First-principles data

Compound & Space group & System & Theory & Remark & Result \\
\hline
cobalt aluminide (CoAl) & Pm$\bar{3}$m & in uniaxial strain normal to (110), lateral lattice held & PBEsol & not checked against measurements; in r2SCAN an instability sets in before the peak & ideal strength in uniaxial strain (first peak of the true stress) 37.4 GPa; engineering tensile strain at the peak stress 24 % \\
Ga-Zn-O in the amorphous phase (Ga:Zn at. ratio 1:2) & - & Zn atom (bonded to 4 O; 3.43 Å from the defect) at interstitial H (charge +1; as a hydroxyl; nearest metals Zn at 2.2 Å, Ga at 2.5 Å, Zn at 2.5 Å, Zn at 2.9 Å and Ga at 3.0 Å) & HSE06 on r2SCAN geometries & such values missed their lab check; a learned potential made the glass & quadrupole coupling C_Q of ⁶⁷Zn 29.3 MHz \\
surface reaction CH$_3$CH$_2$CH$_2$CH$_2$* → CH$_3$CH$_2$CH$_2$CH* + H* over η2-CuAl(001) (Al/Cu termination, b < c < a setting) & - & - & harmonic transition-state theory on optB88-vdW//rev-vdW-DF2 & the same calculation in rev-vdW-DF2 missed its lab check on barriers; the barrier may be too low, as DFT didn't follow the whole path & log10 of the forward rate constant in s⁻¹ (200 °C) -6.3; log10 of the forward rate constant in s⁻¹ (300 °C) -3.0; log10 of the forward rate constant in s⁻¹ (400 °C) -0.6; log10 of the backward rate constant in s⁻¹ (300 °C, per site at unit coverages) 0.2 \\
gallium arsenide (GaAs) & - & complex of a Sn dopant on a Ga site and a Se dopant on an As site, charge 0, atom: Se with 3 Ga at 2.46 Å and 1 Sn at 3.17 Å, part of the defect & r2SCAN ΔSCF & such values missed their lab check, which had only other elements; one k-point can split like atoms by about 0.3 eV & core-level Se 3d binding-energy shift (relative to Se on As's site at charge +1) -1.19 eV; initial-state part of the Se 3d shift (relative to Se on As's site at charge +1) -1.16 eV; final-state (screening) part of the Se 3d shift (relative to Se on As's site at charge +1) -0.03 eV \\
V_O near the interfaces of a HfO$_2$/SiO$_2$ bilayer on Si(110) & - & 0.4 Å into the amorphous SiO2 from interface 3, the second interface of SiO2 with HfO2, total charge 0, reaction: Si-Si + H2 → Si-H + H-Si & r2SCAN+rVV10 & one path at one site in one model; the reactants have a lower arrangement; not checked against measurements & forward barrier 2.18 eV; reaction energy (final less initial state) -0.23 eV \\
tetragonal germania & - & Nb dopant on a Ge site, net spin 0 μB at charge +1 and 1 μB at charge 0 & HSE06 & - & transition level above valence band (+1/0) 2.88 eV; transition level below conduction band (+1/0) 0.89 eV \\
one additional B atom incorporated in an amorphous W$_2$N matrix & - & in one cell, at the highest saddle of the easiest endless path, with nearby atoms W 2.05, W 2.12, W 2.14, W 2.17, W 2.21 Å away & r2SCAN & a learned potential made the glass; no mode is imaginary here, as the unstable one also moves the host & vibrational frequency of B in the fixed host (lowest of three modes) 398 cm⁻¹; vibrational frequency of B in the fixed host (middle of three modes) 648 cm⁻¹; vibrational frequency of B in the fixed host (highest of three modes) 773 cm⁻¹ \\
magnesium oxide (MgO) & - & In dopant on a Mg site, charge +1 & HSE06 (partly with r2SCAN force constants) + T-matrix & not checked against measurements; the defect's scattering is probably a little low; a charged defect's resonance can depend on the cell's size & lowest resonant phonon-scattering frequency (sharp or broad, from the scattering phase shifts) 5.1 THz \\
isolated Sn adatom on Mg(0001) & - & - & RPBE & the same calculation in r2SCAN+rVV10 missed its lab check on barriers & hopping diffusion barrier in the easiest direction 0.048 eV \\
iodine-passivated Ge(100)-2×1 surface with one iodine atom on each dimer atom & - & etch step (*Ge)2(*GeI)GeI + HI(g) → (*Ge)(*GeI)GeI2 + *GeH (HI breaking the Ge-Ge back bond), 1.28 nm² cell & rev-vdW-DF2//r2SCAN+rVV10 & r2SCAN+rVV10 missed its lab check on barriers; a higher saddle may lie on the way; a lower path may exist & activation barrier (from the adsorbed state) 2.02 eV; transition-state energy (relative to the separated reactants) 1.80 eV; reverse barrier 0.99 eV; overall barrier (largest rise from any state to a later one) 2.02 eV \\
a-In–Ga–Zn–O with cation ratio In:Ga:Zn = 5:1:6 & - & O atom (bonded to 3 In and 1 Zn at 2.09 to 2.20 Å), defect-free, quenched sample 7 & HSE06 on r2SCAN geometries & such values missed their lab check; a learned potential made the glass & quadrupole coupling C_Q of ¹⁷O -3.27 MHz \\
silicon carbide (SiC) & F$\bar{4}$3m & substitutional P on the C site at the C core of a Lomer dislocation, Burgers vector 1/2⟨110⟩, line along ⟨110⟩, glide plane (001), core structure: 5/7 ring, one defect per 12.3 Å of line & dielectric-dependent r2SCAN hybrid on r2SCAN geometries & the same calculation in r2SCAN missed its lab check in Si; the crystal between the cell's cores is strongly sheared & binding energy to the dislocation (positive if they attract, charge +1) 1.42 eV \\